{"formula": "NbVMn2", "sg": "P4/mmm", "xc": "r2SCAN meta-GGA", "density of states within about 0.4 eV of the Fermi level [states/eV per atom]": 0.405}
{"formula": "tetragonal NiAl₄", "sg": "I4/mmm, No. 139", "case": "neutral antisite Ni on the Al sublattice (Ni_Al) (13-fold site), 45-atom host supercell", "xc": "HSE06 hybrid DFT", "density of states within about 0.4 eV of the Fermi level [states/eV per atom]": 0.310}
{"formula": "SnGe11", "sg": "Cm", "case": "Bi substituting for Sn, 1 in 4", "xc": "HISS", "density of states within about 0.4 eV of the Fermi level [states/eV per atom]": 0.134}
{"formula": "monoclinic MgAg₃ZnGa", "sg": "P2₁/m, No. 11", "case": "neutral antisite Ga on the Zn sublattice (Ga_Zn), 36-atom host supercell", "xc": "HISS", "density of states within about 0.4 eV of the Fermi level [states/eV per atom]": 0.200}
{"formula": "cubic CoSe₂", "sg": "Pa3̄, No. 205", "xc": "r2SCAN meta-GGA", "density of states within about 0.4 eV of the Fermi level [states/eV per atom]": 0.738}
{"formula": "hexagonal Y₂IrAl₃", "sg": "P6₃/mmc, No. 194", "case": "La on the Y site (La_Y), 1/12 substitution", "xc": "r2SCAN meta-GGA", "density of states within about 0.4 eV of the Fermi level [states/eV per atom]": 0.515}
{"formula": "trigonal Nb₃Mn₇FeIn", "sg": "P3m1, No. 156", "case": "Sc on the Nb site (Sc_Nb) (next to 3 In, 12 Mn and 1 Nb), 1/9 substitution", "xc": "HISS", "remark": "doubtful: the cells may differ in a second way, such as a distortion that only some of them made, so their differences needn't come from the stated change", "density of states within about 0.4 eV of the Fermi level [states/eV per atom]": 0.470}
{"formula": "orthorhombic TiNbW₂N₄", "sg": "Amm2, No. 38", "case": "neutral W vacancy (V_W) (site 2 of 2), 24-atom host supercell", "xc": "r2SCAN meta-GGA", "density of states within about 0.4 eV of the Fermi level [states/eV per atom]": 0.214}
{"formula": "rhombohedral TaRe₃S₄Te₄", "sg": "R3m, No. 160", "case": "P on the Te site (P_Te) (next to 3 Re), 1/16 substitution", "xc": "BEEF-vdW", "density of states within about 0.4 eV of the Fermi level [states/eV per atom]": 0.403}
{"formula": "triclinic Sc₅SeS₅", "sg": "P1̄, No. 2", "xc": "r²SCAN+SOC", "density of states within about 0.4 eV of the Fermi level [states/eV per atom]": 0.376}
{"formula": "tetragonal VPd₂Zn", "sg": "P4/mmm, No. 123", "xc": "DFT (PBEsol)", "density of states within about 0.4 eV of the Fermi level [states/eV per atom]": 0.666}
{"formula": "orthorhombic Ni₁₃Au₃", "sg": "Amm2, No. 38", "xc": "DFT-LDA", "density of states within about 0.4 eV of the Fermi level [states/eV per atom]": 1.544, "largest spin moment on one atom [μB]": 0.617}
{"formula": "trigonal Nb₃AlC₂N₂", "sg": "P3m1, No. 156", "case": "neutral N vacancy (V_N) (next to 1 Al and 3 Nb), 32-atom host supercell", "xc": "HSE12", "density of states within about 0.4 eV of the Fermi level [states/eV per atom]": 0.257}
{"formula": "cubic Sc₆ZrS₈", "sg": "Fm3̄m, No. 225", "xc": "r²SCAN+D3(BJ)+SOC", "density of states within about 0.4 eV of the Fermi level [states/eV per atom]": 0.511}
{"formula": "cubic Ca₃InO", "sg": "Pm3̄m, No. 221", "case": "Na on the Ca site (Na_Ca), doped with 16.7% sodium", "xc": "LDA (VWN)", "density of states within about 0.4 eV of the Fermi level [states/eV per atom]": 0.512}
{"formula": "monoclinic Mo₅Si₃", "sg": "C2/c, No. 15", "case": "Au on the Mo site (Au_Mo) (6-fold site), 1/20 substitution", "xc": "r2SCAN meta-GGA", "density of states within about 0.4 eV of the Fermi level [states/eV per atom]": 0.623}
{"formula": "triclinic Ga₇AlN₅As₃", "sg": "P1, No. 1", "xc": "DFT-LDA", "density of states within about 0.4 eV of the Fermi level [states/eV per atom]": 0.098}
{"formula": "monoclinic CoAl₇", "sg": "P2/m, No. 10", "case": "Ge on the Al site (Ge_Al) (site 2 of 5), doped with 14.3% germanium", "xc": "WC", "density of states within about 0.4 eV of the Fermi level [states/eV per atom]": 0.432}
{"formula": "trigonal InAuNiSn", "sg": "P3m1, No. 156", "xc": "DFT (PBEsol)", "density of states within about 0.4 eV of the Fermi level [states/eV per atom]": 0.453}
{"formula": "Ca2Ir4ZnGe3", "sg": "P-4m2", "case": "neutral Ir vacancy (site 3 of 3), 30-atom cell", "xc": "DFT-LDA", "density of states within about 0.4 eV of the Fermi level [states/eV per atom]": 0.389}
{"formula": "trigonal GaB₂P₃", "sg": "P3m1, No. 156", "case": "Zn on the Ga site (Zn_Ga) (site 1 of 2), 1/8 substitution", "xc": "DFT (PBEsol)", "density of states within about 0.4 eV of the Fermi level [states/eV per atom]": 0.086}
{"formula": "hexagonal LaPtSb", "sg": "P6₃mc, No. 186", "case": "neutral La vacancy (V_La), 24-atom host supercell", "xc": "HSEsol", "density of states within about 0.4 eV of the Fermi level [states/eV per atom]": 0.363}
{"formula": "orthorhombic Nb₃AlC", "sg": "Cmcm, No. 63", "xc": "r2SCAN meta-GGA", "density of states within about 0.4 eV of the Fermi level [states/eV per atom]": 0.436}
{"formula": "orthorhombic VCoGe", "sg": "Pnma, No. 62", "xc": "BEEF-vdW", "density of states within about 0.4 eV of the Fermi level [states/eV per atom]": 0.911}
{"formula": "trigonal Ti₂C", "sg": "P3̄m1, No. 164", "xc": "r²SCAN+rVV10", "density of states within about 0.4 eV of the Fermi level [states/eV per atom]": 0.767}
{"formula": "A15 V₃Au", "case": "Co on the Au site (Co_Au), 1/8 substitution", "xc": "r²SCAN+rVV10", "density of states within about 0.4 eV of the Fermi level [states/eV per atom]": 1.299}
{"formula": "trigonal La₃FeGa₃Ge₂", "sg": "P31m, No. 157", "case": "neutral H interstitial defect (Hᵢ), 27-atom host supercell", "xc": "r²SCAN+rVV10", "density of states within about 0.4 eV of the Fermi level [states/eV per atom]": 0.409, "spin polarisation near the Fermi level [%]": -0.03, "net spin moment of the cell [μB]": 5.304, "largest spin moment on one atom [μB]": 2.299}
{"formula": "Y2BiO2", "sg": "I4/mmm", "xc": "HSEsol", "density of states within about 0.4 eV of the Fermi level [states/eV per atom]": 0.105}
{"formula": "rhombohedral Ti₅Al₂CN₂", "sg": "R3̄m, No. 166", "case": "Zr on the Ti site (Zr_Ti) (next to 6 N), 1/20 substitution", "xc": "HSE06 hybrid DFT", "density of states within about 0.4 eV of the Fermi level [states/eV per atom]": 0.337}
{"formula": "tetragonal BaFeCoP₂", "sg": "I4̄m2, No. 119", "case": "neutral Fe vacancy (V_Fe), 25-atom host supercell", "xc": "r2SCAN meta-GGA", "density of states within about 0.4 eV of the Fermi level [states/eV per atom]": 0.501}
{"formula": "monoclinic Au₃F₈", "sg": "P2₁/c, No. 14", "case": "O on the F site (O_F) (site 1 of 4), doped with 3.12% oxygen", "xc": "rVV10", "density of states within about 0.4 eV of the Fermi level [states/eV per atom]": 0.288}
{"formula": "tetragonal SrZn₂InGa", "sg": "I4mm, No. 107", "xc": "r2SCAN meta-GGA", "density of states within about 0.4 eV of the Fermi level [states/eV per atom]": 0.341}